Computed values

[MACE-MPA-0 (machine-learned potential)] LiScIrP in F-43m: arithmetic mean of the Voigt and Reuss shear moduli = 21.57 GPa, Young's modulus E in the Hill approximation = 61.79 GPa, elastic stiffness coefficient c11 = 186.6 GPa, elastic stiffness coefficient c12 = 133.9 GPa, elastic stiffness coefficient c44 = 18.88 GPa, VRH Poisson's ratio = 0.432
[MACE-MPA-0 (machine-learned potential)] LaEr2NC2 in P-3m1: arithmetic mean of the Voigt and Reuss shear moduli = 44.69 GPa, Young's modulus E in the Hill approximation = 117.0 GPa, elastic stiffness coefficient c11 = 160.9 GPa, elastic stiffness coefficient c12 = 54.94 GPa, elastic stiffness coefficient c13 = 74.00 GPa, elastic stiffness coefficient c33 = 204.9 GPa
[PET-OMat-S (machine-learned potential)] Cd₄Se₂Te₃Zn in Imm2, orthorhombic: arithmetic mean of the Voigt and Reuss shear moduli = 15.68 GPa, Young's modulus E in the Hill approximation = 41.56 GPa, VRH Poisson's ratio = 0.325, aggregate compressional wave velocity VP = 3.339 km s⁻¹, vt (polycrystal) = 1.700 km s⁻¹, Debye temperature derived from elastic moduli = 178.1 K
[DFT-PBEsol] Pb₃SSnTe₃ in R3m, rhombohedral: arithmetic mean of the Voigt and Reuss shear moduli = 28.79 GPa, Young's modulus E in the Hill approximation = 72.11 GPa, elastic stiffness coefficient c11 = 85.53 GPa, elastic stiffness coefficient c12 = 23.61 GPa, elastic stiffness coefficient c13 = 37.41 GPa
[DFT-PBEsol] Ba₆S₅ in C2/m, monoclinic: arithmetic mean of the Voigt and Reuss shear moduli = 21.04 GPa, Young's modulus E in the Hill approximation = 52.71 GPa, VRH Poisson's ratio = 0.253, aggregate compressional wave velocity VP = 3.841 km s⁻¹, vt (polycrystal) = 2.209 km s⁻¹, Debye temperature derived from elastic moduli = 224.4 K
[PET-OMat-S (machine-learned potential)] CGa₃ in R3̄m, rhombohedral: arithmetic mean of the Voigt and Reuss shear moduli = 32.58 GPa, Young's modulus E in the Hill approximation = 84.42 GPa, elastic stiffness coefficient c11 = 164.6 GPa, elastic stiffness coefficient c12 = 37.69 GPa, elastic stiffness coefficient c13 = 35.79 GPa, elastic stiffness coefficient c33 = 93.43 GPa
[PET-OMAD-S (machine-learned potential)] CGa₃La₂ in Imm2, orthorhombic: arithmetic mean of the Voigt and Reuss shear moduli = 36.20 GPa, Young's modulus E in the Hill approximation = 93.48 GPa, VRH Poisson's ratio = 0.291, aggregate compressional wave velocity VP = 4.231 km s⁻¹, vt (polycrystal) = 2.296 km s⁻¹, Debye temperature derived from elastic moduli = 280.4 K
[DFT-PBEsol] pyrite PdSe₂, P = 8 GPa: arithmetic mean of the Voigt and Reuss shear moduli = 29.55 GPa, Young's modulus E in the Hill approximation = 82.70 GPa, elastic stiffness coefficient c11 = 178.8 GPa, elastic stiffness coefficient c12 = 116.4 GPa, elastic stiffness coefficient c44 = 28.49 GPa, VRH Poisson's ratio = 0.400